{"formula": "IrCo3", "sg": "P-6m2", "xc": "DFT (PBE)", "ρ [g cm⁻³]": 12.64, "average nearest-neighbor distance [Å]": 2.503, "a [Å]": 2.614, "lattice parameter c [Å]": 8.187, "mean Ir-site bond distance (CN = 12) [Å]": 2.618}